Simulation summary

Formula	Case	Method	Remark	Lower limit of log10 of the uptake-rate ratio Cu(111)/TiO₂ at 150 °C	Lower limit of log10 of the uptake-rate ratio Cu(111)/TiO₂ at 250 °C	Upper limit of log10(R_Cu(111)/R_TiO₂) for uptake at 150 °C	Upper limit of log10(R_Cu(111)/R_TiO₂) for uptake at 250 °C
bare copper(111) versus amorphous TiO₂, OH coverage 4.1 nm⁻²	initial uptake of HfCl4 after the inhibitor trimethoxy(propyl)silane (100 Pa; a full layer wherever it stays), at 10 Pa precursor	transition-state theory on rev-vdW-DF2//r²SCAN+rVV10 (no better than guessing on published processes)	this method missed its lab check on sticking probabilities; first steps on ideal surfaces, not a film's selectivity; one patch of a glass that a learned potential made; the limits are for a further step that takes 1 s or no time; this approach missed its lab check on selectivity; uptake on TiO2 is rough	-7.4	-8.2	2.8	3.3